Calculated properties

DFT-HSE06 predicts that AuInSn in P42/mmc has a theoretical energy band gap of 0.00 eV.